First-principles data

Lu3Mg2GaGe2O12 (P1) | HSE | calculated energy band gap 5.70 eV
EuBO3 (R-3c) | r²SCAN | calculated energy band gap 0.19 eV
Ba2TbGaSe5 (Cmc21) | HSE (remark: 4f levels left out) | calculated energy band gap 1.95 eV
Ca2Ir2Al (C2/c) | r²SCAN | calculated energy band gap 0.00 eV
ScGaAl2O6 (Pna21) | r²SCAN | calculated energy band gap 4.93 eV
Ruddlesden–Popper Cs2SnI2Cl2 (I4/mmm) | HSE06 with spin-orbit coupling | calculated energy band gap 1.84 eV [measured: optical gap 2.62 eV (powder, diffuse reflectance)]
CsZnSi3As5 (P2221) | HSE06+D3 | calculated energy band gap 0.00 eV
PdCuSb2 (P-3m1) | r²SCAN | calculated energy band gap 0.00 eV